{"formula": "potassium pertechnetate", "sg": "Pbcn", "xc": "r²SCAN+rVV10", "shear modulus G [GPa]": 10, "elastic modulus [GPa]": 26}
{"formula": "Mg3Ba4AsO", "sg": "I4/mcm", "xc": "r²SCAN+rVV10", "shear modulus G [GPa]": 10, "elastic modulus [GPa]": 27}
{"formula": "tricopper antimonide", "sg": "P4/nmm", "xc": "r2SCAN", "shear modulus G [GPa]": 20, "elastic modulus [GPa]": 51}
{"formula": "ThSc2CsAsTe3", "sg": "R3m", "xc": "r2SCAN", "shear modulus G [GPa]": 25, "elastic modulus [GPa]": 63}
{"formula": "Sn6Ag9Pt2Li7", "sg": "P3m1", "xc": "r2SCAN", "shear modulus G [GPa]": 22, "elastic modulus [GPa]": 59}
{"formula": "Bi3Pd", "sg": "Im-3", "xc": "r2SCAN", "shear modulus G [GPa]": 21, "elastic modulus [GPa]": 58}
{"formula": "BeZnTe2", "sg": "P-4m2", "xc": "r²SCAN+rVV10", "shear modulus G [GPa]": 32, "elastic modulus [GPa]": 81}
{"formula": "Fe6Mn2GeAs7", "sg": "Pm", "xc": "r2SCAN", "shear modulus G [GPa]": 67, "elastic modulus [GPa]": 158}
{"formula": "BiRbF4", "sg": "R-3m", "xc": "r²SCAN+U", "shear modulus G [GPa]": 22, "elastic modulus [GPa]": 58}
{"formula": "Ag2CaSiSe4", "sg": "I222", "xc": "r²SCAN+rVV10", "shear modulus G [GPa]": 12, "elastic modulus [GPa]": 34}
{"formula": "Hf3GeO8", "sg": "P-43m", "xc": "r2SCAN", "shear modulus G [GPa]": 99, "elastic modulus [GPa]": 263}
{"formula": "Sr5Ag2Bi5", "sg": "C2/m", "xc": "r²SCAN+rVV10", "shear modulus G [GPa]": 20, "elastic modulus [GPa]": 51}
{"formula": "Ga2Si2O7", "sg": "P2_1/c", "xc": "r2SCAN", "shear modulus G [GPa]": 67, "elastic modulus [GPa]": 176}
{"formula": "PdHf7O16", "sg": "P1", "xc": "r2SCAN", "shear modulus G [GPa]": 101, "elastic modulus [GPa]": 254}
{"formula": "Ag3VO4", "sg": "C2/c", "xc": "r2SCAN", "shear modulus G [GPa]": 13, "elastic modulus [GPa]": 37}
{"formula": "Ga5Li6N7", "sg": "R3m", "xc": "r2SCAN", "shear modulus G [GPa]": 101, "elastic modulus [GPa]": 242}